Task: estimate the harmonic transition-state theory on RPBE//rev-vdW-DF2 result for the reaction PF₃(a) → PF₂(a) + F(a) on PtSi(011), Si termination, b < a < c axis convention.
Answer: log10 of the backward rate constant in s⁻¹ (300 °C, per site at unit coverages) -5.7 and log10 of the reaction probability per collision from the gas (300 °C) -10.6

Q: What does binary-encounter-Bethe (BEB) theory on Hartree-Fock orbitals with an ωB97M-V threshold give for gaseous CF2ClBr (name: bromochlorodifluoromethane) (remark: not checked against measurements)?
A: The total electron-impact ionization cross section at 12 eV is 0.0818 Å², the total electron-impact ionization cross section at 15 eV is 0.902 Å², the total electron-impact ionization cross section at 20 eV is 2.75 Å², the total electron-impact ionization cross section at 30 eV is 5.73 Å², the total electron-impact ionization cross section at 50 eV is 8.57 Å² and the total electron-impact ionization cross section at 70 eV is 9.42 Å².

Task: estimate the r²SCAN+rVV10//rev-vdW-DF2 result for the H₂ adsorbate on the N/Ti-terminated TiN(100) facet (remark: the same calculation in rev-vdW-DF2 missed its lab check).
Answer: adsorption energy (negative if bound) -0.17 eV

Task: estimate the B2GP-PLYP-D3(BJ)//ωB97X-D3(BJ) result for dissociative ionization of gaseous GeH₄ into GeH₃ + H⁺ + 2 e⁻ by electron impact (remark: not checked against measurements).
Answer: thermochemical threshold energy at 0 K 17.10 eV

Q: What does rev-vdW-DF2 give for Sc(cyclo[C(CH2)CHCHCHCH]) adsorbed on Al/Sc-terminated Al3Sc(111)?
A: The net Bader charge on the adsorbate is 0.05 e, the work function change on adsorption (one adsorbate per 1.16 nm²) is -0.64 eV and the highest harmonic wavenumber of the adsorbate is 3132 cm-1.

Q: What does r²SCAN with a full core hole give for an O atom (of a hydroxyl; neighbours Zn at 2.05 Å (which has 4 O), Ga at 2.06 Å (5 O), In at 2.59 Å (6 O); H at 0.976 Å; 0.98 Å from the defect) at interstitial H (charge +1; as a hydroxyl; nearest metals Ga at 2.4 Å, Zn at 2.5 Å, Zn at 2.6 Å, In at 2.9 Å and Zn at 2.9 Å) in a-InGaZnO₄ model prepared by cooling at 270 K/ps (1 eV broadening, energy scale calibrated to ZnO's measured peak) (remark: such values missed their lab check; a learned potential made the glass; includes a lasting rearrangement of the glass)?
A: The onset of the O K-edge absorption (where the cross-section reaches 0.25 Mb) is 533.68 eV, the centroid of the O K-edge absorption (over 528 to 548 eV) is 539.08 eV, the peak energy of the O K-edge absorption (1st of 2 peaks) is 536.2 eV and the peak energy of the O K-edge absorption (2nd of 2 peaks) is 542.6 eV.

Task: estimate the r2SCAN result for Au on Si's site in 4H-SiC (P63mc) (on the hexagonal site of Si, net spin 3 μB at charge 0 and 2 μB at charge -1) (remark: such barriers missed their lab check, and real ones can be far lower).
Answer: Marcus capture barrier (electron capture at charge 0) 1.25 eV, classical capture barrier from the configuration-coordinate curves (hole capture at charge -1) 1.13 eV and Marcus capture barrier (hole capture at charge -1) 1.02 eV

Task: estimate the ωB97M-V//ωB97X-D3(BJ) result for the gas-phase reaction HfCp2Cl2 + C6H5OH → Hf(OC6H5)Cp2Cl + HCl (second reactant: a molecular model of a phenolic hydroxyl; surface modeled: an oxidised carbon mask, or a resist) (remark: not checked against measurements; the saddle lies below the separated products).
Answer: activation enthalpy at 298 K (from separated reactants, singlet path) 15.0 kJ/mol